{"compound": "BCaCo2P", "space_group": "I4mm", "method": "SevenNet-l3i5 (machine-learned potential)", "lowest ω_opt(Γ) (< 0 if imaginary) [cm-1]": 139.2}
{"compound": "Ag5Ga3Sr2", "space_group": "P-4m2", "system": "neutral Ga-on-Ag antisite defect (site 2 of 4), 30-site supercell", "method": "BEEF-vdW", "mean density of states in a window of roughly ±0.4 eV centred on EF [states/eV per atom]": 0.400}
{"compound": "As2PdY", "space_group": "C2/m", "system": "Zn substituting for Pd, site fraction 1/8", "method": "r2SCAN", "remark": "doubtful: the cells may differ in a second way, such as a distortion that only some of them made, so their differences needn't come from the stated change", "a-axis lattice constant [Å]": 5.660, "b [Å]": 5.665, "c-axis length [Å]": 10.22, "mean dopant-site bond length (CN = 8) [Å]": 2.676, "relative variation of the volume per atom [%]": -0.172}
{"compound": "(010) BrHORb2 surface", "space_group": "P21/m", "system": "slab thickness = 8.8 Å", "method": "HSE06", "slab thickness between the outermost nuclei [Å]": 7.951, "shortest interatomic distance d_min [Å]": 0.958}
{"compound": "ordered PbSe0.375Te0.625", "space_group": "P-4m2", "system": "neutral Te vacancy defect (site 4 of 4), 32-site supercell", "method": "rVV10", "cell spin magnetic moment [μ_B]": 0.008, "largest single-site spin moment (m_max) [μ_B]": 0.001}
{"compound": "(110) RhSbY surface", "space_group": "F-43m", "system": "slab thickness = 4.6 Å", "method": "PBEsol+DMFT", "max. long-lived d moment (PM state) [μ_B]": 0.084, "highest instantaneous on-site magnetic moment of the d electrons [μ_B]": 1.157, "QP mass enhancement": 1.066}
{"compound": "HgS8Sn2Tl4Zn", "space_group": "P2", "method": "SCAN+rVV10", "CBM effective mass [m_0]": 0.79}
{"compound": "Mg4SSe2SnTe2", "space_group": "Pm", "method": "SCAN", "remark": "doubtful: it includes the strain energy of another functional's geometry", "E_form [eV/atom]": -1.02}